Calculated properties

r²SCAN gives Li17Fe6N12 (space group I222) a density of 3.17 g/cc, an E_compound − E_competing phases of 18 meV atom⁻¹, a cohesive energy of the solid of 3.74 eV atom⁻¹ and a density of states at the Fermi energy of 0.14 per eV per atom.
r²SCAN predicts that ZrO2 (space group Pca21) has a density of 5.99 g/cc, an E_compound − E_competing phases of 17 meV atom⁻¹ and a cohesive energy of the solid of 7.52 eV atom⁻¹. As measured, ZrO2 (P21/c) has a cohesive energy of 7.59 eV per atom (atomization enthalpy at 298 K, from measured heats, thermochemical cycle). As measured, ZrO2 (baddeleyite, P21/c) has a density of 5.82 g/cm³ (measured specific gravity, natural mineral).
r2SCAN+rVV10 gives Rb2MnI4 (space group P21/m) a density of 4.02 g/cc, an E_compound − E_competing phases of -3 meV atom⁻¹ and a cohesive energy of the solid of 2.90 eV atom⁻¹.
r2SCAN+U gives MnRe2O8 (space group Cm) a density of 3.72 g/cc and an E_compound − E_competing phases of 69 meV atom⁻¹. In the lab, MnRe2O8 (phase not stated) shows a density of 5.12 g/cm³.
r²SCAN predicts that NiCr2S4 (space group C2/m) has a density of 4.23 g/cc.
r²SCAN predicts that TaRuPt (space group I4mm) has a density of 16.62 g/cc, a cohesive energy of the solid of 7.02 eV atom⁻¹ and a density of states at the Fermi energy of 0.54 per eV per atom.
r²SCAN predicts that TlGdCu2F8 (space group I422) has a density of 6.04 g/cc and a cohesive energy of the solid of 4.43 eV atom⁻¹.
GGA-PBE gives LaCrMnGe2 (space group P42/mmc) a density of 6.80 g/cc, an E_compound − E_competing phases of 21 meV atom⁻¹, a cohesive energy of the solid of 4.38 eV atom⁻¹ and a density of states at the Fermi energy of 0.34 per eV per atom.
r²SCAN gives NaAgO (space group I4/mmm) a density of 4.79 g/cc and an E_compound − E_competing phases of -39 meV atom⁻¹.
r²SCAN predicts that Li2MnIn (space group F-43m) has a density of 4.36 g/cc, a cohesive energy of the solid of 2.40 eV atom⁻¹ and a density of states at the Fermi energy of 0.181 per eV per atom.
GGA-PBE gives MgTiPd2 (space group Fm-3m) a density of 7.39 g/cc, an E_compound − E_competing phases of 27 meV atom⁻¹, a cohesive energy of the solid of 4.16 eV atom⁻¹ and a density of states at the Fermi energy of 0.86 per eV per atom.
r2SCAN+rVV10 predicts that Cs2HgPb (space group I-42m) has a density of 5.45 g/cc, an E_compound − E_competing phases of 118 meV atom⁻¹, a cohesive energy of the solid of 1.56 eV atom⁻¹ and a density of states at the Fermi energy of 0.35 per eV per atom.